Calculated properties

Crystal, Case, Functional, Remark, Result
Nb(CH2)(CH3)2Cl2 + H2O abstraction channel of the gas-phase Nb(CH3)3Cl2 + OH reaction, -, CCSD(T)//ωB97X-D3(BJ), "the same calculation in ωB97M-V missed its lab check on activation energies; its basis overbinds saddles with such heavy atoms, so the barrier is probably too low", "activation enthalpy at 298 K (from separated reactants, doublet path) -1.8 kJ/mol"
gas-phase abstraction Co(tmeda)Cl2 + O → Co(CH3N(CH2)CH2CH2N(CH3)CH3)Cl2 + OH, tmeda: tetramethylethylenediamine, PBE0-D3(BJ)//ωB97X-D3(BJ), the same calculation in ωB97M-V missed its lab check on activation energies; the saddle lies below the separated products; a far lower saddle may exist, "activation enthalpy at 298 K (from separated reactants, quartet path) -80.4 kJ/mol"
gas-phase proton-transfer reaction Sn(CH3O)3Cl + CH3OH → Sn(CH3O)4 + HCl, -, ωB97M-V//ωB97X-D3(BJ), this method missed its lab check on activation energies; the saddle lies below the separated products, "activation enthalpy at 298 K (from separated reactants, singlet path) 38.1 kJ/mol"
gas-phase protolysis NbCp(CO)4 + HI → NbI(CO)4 + CpH, -, r2SCAN-D4//ωB97X-D3(BJ), the same calculation in ωB97M-V missed its lab check on activation energies, "activation enthalpy at 298 K (from separated reactants, singlet path) 106.5 kJ/mol"
gas-phase metathesis (C5H5)Ru(CO)₂(C₂H₅) + GeH4 → (C5H5)Ru(CO)₂H + GeH3CH2CH3, -, r2SCAN-D4//ωB97X-D3(BJ), "not checked against measurements; part of the path wasn't followed, so the barrier may be higher", "activation enthalpy at 298 K (from separated reactants, singlet path) 177.5 kJ/mol"
gas-phase abstraction Ru(C6H6)(chd) + Br → Ru(cyclo[CH2CHCHCHCHCH])(C6H6) + HBr, "chd: 1,3-cyclohexadiene", PW6B95-D3(BJ)//ωB97X-D3(BJ), the same calculation in ωB97M-V missed its lab check on activation energies; the saddle lies below the separated products, "activation enthalpy at 298 K (from separated reactants, doublet path) -40.1 kJ/mol"
gas-phase proton-transfer reaction WF4I2 + HI → WF3I3 + HF, -, r2SCAN-D4//ωB97X-D3(BJ), the same calculation in ωB97M-V missed its lab check on activation energies, "activation enthalpy at 298 K (from separated reactants, singlet path) 116.3 kJ/mol"
gas-phase proton-transfer reaction IrCl3 + HCOOH → Ir(HCOO)Cl2 + HCl, -, ωB97M-V//ωB97X-D3(BJ), this method missed its lab check on activation energies; strong spin-orbit coupling is left out, "activation enthalpy at 298 K (from separated reactants, triplet path) -19.3 kJ/mol"
gas-phase oxidative addition Pt(CH3)2(cod) + CH3CH2I → Pt(C2H5)(CH3)2(cod)I, "cod: 1,5-cyclooctadiene", ωB97M-V//ωB97X-D3(BJ), this method missed its lab check on activation energies; backside and radical paths weren't searched, "activation enthalpy at 298 K (from separated reactants, singlet path) 153.5 kJ/mol"
gas-phase proton-transfer reaction Al(C2H5)2I + HI → Al(C2H5)I2 + C2H6, -, r2SCAN-D4//ωB97X-D3(BJ), the same calculation in ωB97M-V missed its lab check on activation energies, "activation enthalpy at 298 K (from separated reactants, singlet path) -12.3 kJ/mol"
gas-phase abstraction Cu(P(CH3)3)(acac) + O → Cu(CH3C(O)CHC(CH2)O)(P(CH3)3) + OH, acac: acetylacetonate, PW6B95-D3(BJ)//ωB97X-D3(BJ), the same calculation in ωB97M-V missed its lab check on activation energies; the saddle lies below the separated products, "activation enthalpy at 298 K (from separated reactants, triplet path) -52.9 kJ/mol"
the gas-phase ligand exchange SiH(N(CH3)2)3 + SiH2Cl2 → SiHCl(N(CH3)2)2 + SiH2ClN(CH3)2, -, PW6B95-D3(BJ)//ωB97X-D3(BJ), "not checked against measurements; part of the path wasn't followed, so the barrier may be higher", "activation enthalpy at 298 K (from separated reactants, singlet path) 33.4 kJ/mol"
SnH2(CH3)2 + BH3 → SnH3(CH3) + BH2CH3 (gas-phase ligand exchange), -, PW6B95-D3(BJ)//ωB97X-D3(BJ), not checked against measurements, "activation enthalpy at 298 K (from separated reactants, singlet path) 20.4 kJ/mol"
gas-phase abstraction Mo((CH3)3CN)2Cl2 + SiCl3 → Mo((CH3)3CN)2Cl + SiCl4, -, PBE0-D3(BJ)//ωB97X-D3(BJ), the same calculation in ωB97M-V missed its lab check on activation energies, "activation enthalpy at 298 K (from separated reactants, doublet path) -7.1 kJ/mol"
gas-phase silylation W((CH3)3CN)2(N(CH3)2)2 + Si2H6 → W((CH3)3CN)2(N(CH3)2)(SiH3) + SiH3N(CH3)2, -, ωB97M-V//ωB97X-D3(BJ), not checked against measurements, "activation enthalpy at 298 K (from separated reactants, singlet path) 73.5 kJ/mol"
the gas-phase ligand exchange MoH3Cl + SiH4 → MoH4 + SiH3Cl, -, r2SCAN-D4//ωB97X-D3(BJ), not checked against measurements; the saddle lies below the separated products, "activation enthalpy at 298 K (from separated reactants, triplet path) 63.4 kJ/mol"
gas-phase protolysis SiH(N(CH3)2)3 + PH3 → CH3N(CH3)Si(N(CH3)2)(PH2)N(CH3)CH3 + H2, -, PW6B95-D3(BJ)//ωB97X-D3(BJ), the same calculation in ωB97M-V missed its lab check on activation energies, "activation enthalpy at 298 K (from separated reactants, singlet path) 231.6 kJ/mol"
gas-phase oxidative addition IrCp + NH3 → IrH(NH2)Cp, -, ωB97M-V//ωB97X-D3(BJ), this method missed its lab check on activation energies; strong spin-orbit coupling is left out, "activation enthalpy at 298 K (from separated reactants, triplet path) -69.5 kJ/mol"
gas-phase oxidative addition Cu(hfac) + H2O → CuH(hfac)(OH), hfac: hexafluoroacetylacetonate, r2SCAN-D4//ωB97X-D3(BJ), the same calculation in ωB97M-V missed its lab check on activation energies, "activation enthalpy at 298 K (from separated reactants, singlet path) 39.6 kJ/mol"
gas-phase metathesis of WBr5 with SiH3N(CH3)2 to form W(N(CH3)2)Br4 and SiH3Br, -, r2SCAN-D4//ωB97X-D3(BJ) (ωB97X-V for some structures), not checked against measurements; strong spin-orbit coupling is left out, "activation enthalpy at 298 K (from separated reactants, doublet path) 10.4 kJ/mol"
PtCl2(CO)2 + Al(C2H5)3 → Pt(C2H5)Cl(CO)2 + Al(C2H5)2Cl (gas-phase ligand exchange), -, PBE0-D3(BJ)//ωB97X-D3(BJ), not checked against measurements, "activation enthalpy at 298 K (from separated reactants, singlet path) -14.1 kJ/mol"
vapor-phase oxidative addition (OA) step RhCl3 + HBr → RhHBrCl3, -, CCSD(T)//ωB97X-D3(BJ), "the same calculation in ωB97M-V missed its lab check on activation energies; a ground state's spin is unsure; its basis overbinds saddles with such heavy atoms, so the barrier is probably too low", "activation enthalpy at 298 K (from separated reactants, triplet path) 63.7 kJ/mol"
HfI4 + SiH2Cl2 → HfHI3 + SiHCl2I (gas-phase ligand exchange), -, PW6B95-D3(BJ)//ωB97X-D3(BJ), not checked against measurements; the saddle lies below the separated products, "activation enthalpy at 298 K (from separated reactants, singlet path) 81.2 kJ/mol"
W(CH2)(CH3)5 + H2O abstraction channel of the gas-phase W(CH3)6 + OH reaction, -, ωB97M-V//ωB97X-D3(BJ), this method missed its lab check on activation energies, "activation enthalpy at 298 K (from separated reactants, doublet path) -8.6 kJ/mol"